tetragonal Nb<sub>5</sub>Ge<sub>3</sub> [No. 140] (r2SCAN structure) was studied in r2SCAN with spin–orbit coupling + Boltzmann transport with a constant mean free path (remark: the same calculation in r2SCAN missed its lab check), where its Hall carrier density at 295 K from the absolute value of the average Hall coefficient equals 1.75 ×10²² cm⁻³ and its Hall mobility at 295 K divided by the mean free path in nm equals 1.49 cm2/V·s. Hf5CuPb3 [P63/mcm] (r2SCAN structure) was studied in HSE06 + Boltzmann transport with a constant mean free path (remark: the same calculation in r2SCAN missed its lab check; may not be converged; so anisotropic that a polycrystal's value can lie far from the mean), where its Hall carrier density at 295 K from the absolute value of the average Hall coefficient equals 27.5 ×10²² cm⁻³ and its Hall mobility at 295 K divided by the mean free path in nm equals 0.117 cm2/V·s. Within r2SCAN + Boltzmann transport with a constant mean free path, rhombohedral Mg<sub>3</sub>In [No. 166] (r2SCAN structure) (remark: this method missed its lab check; the bands' parts of the mean Hall coefficient nearly cancel, so unequal scattering could change even its sign) is found to have a Hall carrier density at 295 K from the absolute value of the average Hall coefficient of 21.8 ×10²² cm⁻³ and a Hall mobility at 295 K divided by the mean free path in nm of 0.223 cm2/V·s. cubic LiRh<sub>2</sub>Ge [No. 225] (r2SCAN structure) was studied in PBEsol + Boltzmann transport with a constant mean free path (remark: the same calculation in r2SCAN missed its lab check), where its Hall carrier density at 295 K from the absolute value of the average Hall coefficient equals 2.08 ×10²² cm⁻³ and its Hall mobility at 295 K divided by the mean free path in nm equals 2.73 cm2/V·s. tetragonal YRu<sub>2</sub>Si<sub>2</sub> [No. 139] (r2SCAN structure) was studied in LAK + Boltzmann transport with a constant mean free path (remark: the same calculation in r2SCAN missed its lab check), where its Hall carrier density at 295 K from the absolute value of the average Hall coefficient equals 3.73 ×10²² cm⁻³ and its Hall mobility at 295 K divided by the mean free path in nm equals 1.27 cm2/V·s. tetragonal Pd<sub>5</sub>ZnSe [No. 123] (r2SCAN structure) was studied in HSE06 + Boltzmann transport with a constant mean free path (remark: the same calculation in r2SCAN missed its lab check), where its Hall carrier density at 295 K from the absolute value of the average Hall coefficient equals 1.03 ×10²² cm⁻³ and its Hall mobility at 295 K divided by the mean free path in nm equals 1.94 cm2/V·s. Within HSE06 + Boltzmann transport with a constant mean free path, orthorhombic La<sub>2</sub>Zn<sub>5</sub>Pb [No. 63] (r2SCAN structure, axes a < c < b) (remark: the same calculation in r2SCAN missed its lab check; so anisotropic that a polycrystal's value can lie far from the mean) is found to have a Hall carrier density at 295 K from the absolute value of the average Hall coefficient of 4.37 ×10²² cm⁻³ and a Hall mobility at 295 K divided by the mean free path in nm of 0.529 cm2/V·s. ScNi2 [Fd-3m] (r2SCAN structure) was studied in PBEsol + Boltzmann transport with a constant mean free path (remark: the same calculation in r2SCAN missed its lab check), where its Hall carrier density at 295 K from the absolute value of the average Hall coefficient equals 7.97 ×10²² cm⁻³ and its Hall mobility at 295 K divided by the mean free path in nm equals 0.542 cm2/V·s. Within r2SCAN + Boltzmann transport with a constant mean free path, Mg3Au [P63cm] (r2SCAN structure) (remark: this method missed its lab check; may not be converged; the bands' parts of the mean Hall coefficient nearly cancel, so unequal scattering could change even its sign) is found to have a Hall carrier density at 295 K from the absolute value of the average Hall coefficient of 6.41 ×10²² cm⁻³ and a Hall mobility at 295 K divided by the mean free path in nm of 0.597 cm2/V·s. orthorhombic Y<sub>2</sub>Ir<sub>3</sub>Ge<sub>5</sub> [No. 72] (r2SCAN structure, axes c < a < b) was studied in HSE06 + Boltzmann transport with a constant mean free path (remark: the same calculation in r2SCAN missed its lab check), where its Hall carrier density at 295 K from the absolute value of the average Hall coefficient equals 1.75 ×10²² cm⁻³ and its Hall mobility at 295 K divided by the mean free path in nm equals 1.19 cm2/V·s. orthorhombic YRuSi [No. 62] (r2SCAN structure, axes b < a < c) was studied in r2SCAN with spin–orbit coupling + Boltzmann transport with a constant mean free path (remark: the same calculation in r2SCAN missed its lab check; so anisotropic that a polycrystal's value can lie far from the mean), where its Hall carrier density at 295 K from the absolute value of the average Hall coefficient equals 0.960 ×10²² cm⁻³ and its Hall mobility at 295 K divided by the mean free path in nm equals 3.79 cm2/V·s. Within HSE06 + Boltzmann transport with a constant mean free path, Sc3PbB [Pm-3m] (r2SCAN structure) (remark: the same calculation in r2SCAN missed its lab check; the mean Hall coefficient's sign depends on the scattering that is assumed) is found to have a Hall carrier density at 295 K from the absolute value of the average Hall coefficient of 3.58 ×10²² cm⁻³ and a Hall mobility at 295 K divided by the mean free path in nm of 0.183 cm2/V·s. Within PBEsol + Boltzmann transport with a constant mean free path, hexagonal Mg<sub>3</sub>Ir [No. 185] (r2SCAN structure) (remark: the same calculation in r2SCAN missed its lab check; the mean Hall coefficient's sign depends on the scattering that is assumed) is found to have a Hall carrier density at 295 K from the absolute value of the average Hall coefficient of 31.8 ×10²² cm⁻³ and a Hall mobility at 295 K divided by the mean free path in nm of 0.118 cm2/V·s. Within r2SCAN + Boltzmann transport with a constant mean free path, hexagonal Hf<sub>6</sub>CoBi<sub>2</sub> [No. 189] (r2SCAN structure) (remark: this method missed its lab check; so anisotropic that a polycrystal's value can lie far from the mean) is found to have a Hall carrier density at 295 K from the absolute value of the average Hall coefficient of 0.571 ×10²² cm⁻³. tetragonal SrRu<sub>2</sub>As<sub>2</sub> [No. 139] (r2SCAN structure) was studied in LAK + Boltzmann transport with a constant mean free path (remark: the same calculation in r2SCAN missed its lab check; the mean Hall coefficient's sign depends on the scattering that is assumed), where its Hall carrier density at 295 K from the absolute value of the average Hall coefficient equals 4.52 ×10²² cm⁻³ and its Hall mobility at 295 K divided by the mean free path in nm equals 0.614 cm2/V·s. Within HSE06 + Boltzmann transport with a constant mean free path, tetragonal CaNi<sub>2</sub>P<sub>2</sub> [No. 139] (r2SCAN structure) (remark: the same calculation in r2SCAN missed its lab check) is found to have a Hall carrier density at 295 K from the absolute value of the average Hall coefficient of 18.5 ×10²² cm⁻³ and a Hall mobility at 295 K divided by the mean free path in nm of 0.270 cm2/V·s. Within HSE06 + Boltzmann transport with a constant mean free path, antiperovskite Sc3AlC [Pm-3m] (r2SCAN structure) (remark: the same calculation in r2SCAN missed its lab check; its Fermi surface is small, so slight doping could change this greatly) is found to have a Hall carrier density at 295 K from the absolute value of the average Hall coefficient of 0.0565 ×10²² cm⁻³ and a Hall mobility at 295 K divided by the mean free path in nm of 6.83 cm2/V·s. Within r2SCAN with spin–orbit coupling + Boltzmann transport with a constant mean free path, tetragonal ZrH<sub>2</sub> (r2SCAN structure) (remark: the same calculation in r2SCAN missed its lab check) is found to have a Hall carrier density at 295 K from the absolute value of the average Hall coefficient of 1.58 ×10²² cm⁻³ and a Hall mobility at 295 K divided by the mean free path in nm of 2.00 cm2/V·s. rhombohedral Bi<sub>3</sub>Se<sub>4</sub> [No. 166] (r2SCAN structure) was studied in LAK + Boltzmann transport with a constant mean free path (remark: the same calculation in r2SCAN missed its lab check; without dispersion, so weakly bound layers or chains may lie too far apart; so anisotropic that a polycrystal's value can lie far from the mean), where its Hall carrier density at 295 K from the absolute value of the average Hall coefficient equals 0.768 ×10²² cm⁻³ and its Hall mobility at 295 K divided by the mean free path in nm equals 2.51 cm2/V·s. Within HSE06 + Boltzmann transport with a constant mean free path, orthorhombic Hf<sub>3</sub>As<sub>2</sub> [No. 62] (r2SCAN structure, axes b < c < a) (remark: the same calculation in r2SCAN missed its lab check) is found to have a Hall carrier density at 295 K from the absolute value of the average Hall coefficient of 0.556 ×10²² cm⁻³ and a Hall mobility at 295 K divided by the mean free path in nm of 3.34 cm2/V·s. orthorhombic PtBi<sub>2</sub> [No. 61] (r2SCAN structure, axes a < b < c) was studied in LAK + Boltzmann transport with a constant mean free path (remark: the same calculation in r2SCAN missed its lab check; without dispersion, so weakly bound layers or chains may lie too far apart), where its Hall carrier density at 295 K from the absolute value of the average Hall coefficient equals 0.669 ×10²² cm⁻³ and its Hall mobility at 295 K divided by the mean free path in nm equals 2.11 cm2/V·s. Within HSE06 + Boltzmann transport with a constant mean free path, hexagonal WNiP [No. 189] (r2SCAN structure) (remark: the same calculation in r2SCAN missed its lab check) is found to have a Hall carrier density at 295 K from the absolute value of the average Hall coefficient of 1.44 ×10²² cm⁻³ and a Hall mobility at 295 K divided by the mean free path in nm of 2.63 cm2/V·s. CaPd2Ge2 [I4/mmm] (r2SCAN structure) was studied in HSE06 + Boltzmann transport with a constant mean free path (remark: the same calculation in r2SCAN missed its lab check), where its Hall carrier density at 295 K from the absolute value of the average Hall coefficient equals 10.3 ×10²² cm⁻³ and its Hall mobility at 295 K divided by the mean free path in nm equals 0.542 cm2/V·s. Within LAK + Boltzmann transport with a constant mean free path, Zr2InN [P63/mmc] (r2SCAN structure) (remark: the same calculation in r2SCAN missed its lab check) is found to have a Hall carrier density at 295 K from the absolute value of the average Hall coefficient of 2.54 ×10²² cm⁻³ and a Hall mobility at 295 K divided by the mean free path in nm of 1.42 cm2/V·s. tetragonal SrSnP [No. 129] (r2SCAN structure) was studied in LAK + Boltzmann transport with a constant mean free path (remark: the same calculation in r2SCAN missed its lab check; without dispersion, so weakly bound layers or chains may lie too far apart; so anisotropic that a polycrystal's value can lie far from the mean), where its Hall carrier density at 295 K from the absolute value of the average Hall coefficient equals 8.90 ×10²² cm⁻³ and its Hall mobility at 295 K divided by the mean free path in nm equals 0.262 cm2/V·s. orthorhombic ZrNiSi [No. 62] (r2SCAN structure, axes b < a < c) was studied in r2SCAN + Boltzmann transport with a constant mean free path (remark: this method missed its lab check; the bands' parts of the mean Hall coefficient nearly cancel, so unequal scattering could change even its sign), where its Hall carrier density at 295 K from the absolute value of the average Hall coefficient equals 0.329 ×10²² cm⁻³ and its Hall mobility at 295 K divided by the mean free path in nm equals 2.08 cm2/V·s. orthorhombic Pd<sub>3</sub>Bi [No. 51] (r2SCAN structure, axes c < b < a) was studied in PBEsol + Boltzmann transport with a constant mean free path (remark: the same calculation in r2SCAN missed its lab check), where its Hall carrier density at 295 K from the absolute value of the average Hall coefficient equals 3.40 ×10²² cm⁻³ and its Hall mobility at 295 K divided by the mean free path in nm equals 0.909 cm2/V·s. Within LAK + Boltzmann transport with a constant mean free path, hexagonal BaGe<sub>3</sub> [No. 194] (r2SCAN structure) (remark: the same calculation in r2SCAN missed its lab check; so anisotropic that a polycrystal's value can lie far from the mean) is found to have a Hall carrier density at 295 K from the absolute value of the average Hall coefficient of 0.599 ×10²² cm⁻³ and a Hall mobility at 295 K divided by the mean free path in nm of 5.84 cm2/V·s. Within r2SCAN + Boltzmann transport with a constant mean free path, tetragonal CaAu<sub>2</sub>Si<sub>2</sub> [No. 139] (r2SCAN structure) (remark: this method missed its lab check; the bands' parts of the mean Hall coefficient nearly cancel, so unequal scattering could change even its sign) is found to have a Hall carrier density at 295 K from the absolute value of the average Hall coefficient of 17.8 ×10²² cm⁻³ and a Hall mobility at 295 K divided by the mean free path in nm of 0.235 cm2/V·s. SrNiSn3 [I4mm] (r2SCAN structure) was studied in r2SCAN with spin–orbit coupling + Boltzmann transport with a constant mean free path (remark: the same calculation in r2SCAN missed its lab check), where its Hall carrier density at 295 K from the absolute value of the average Hall coefficient equals 5.03 ×10²² cm⁻³ and its Hall mobility at 295 K divided by the mean free path in nm equals 0.597 cm2/V·s. Within PBEsol + Boltzmann transport with a constant mean free path, CaAuBi [P63mc] (r2SCAN structure) (remark: the same calculation in r2SCAN missed its lab check; without dispersion, so weakly bound layers or chains may lie too far apart; the mean Hall coefficient's sign depends on the scattering that is assumed; so anisotropic that a polycrystal's value can lie far from the mean) is found to have a Hall carrier density at 295 K from the absolute value of the average Hall coefficient of 0.113 ×10²² cm⁻³ and a Hall mobility at 295 K divided by the mean free path in nm of 5.12 cm2/V·s. Within PBEsol + Boltzmann transport with a constant mean free path, hexagonal SrPtAs [No. 194] (r2SCAN structure) (remark: the same calculation in r2SCAN missed its lab check; so anisotropic that a polycrystal's value can lie far from the mean) is found to have a Hall carrier density at 295 K from the absolute value of the average Hall coefficient of 1.31 ×10²² cm⁻³ and a Hall mobility at 295 K divided by the mean free path in nm of 3.19 cm2/V·s.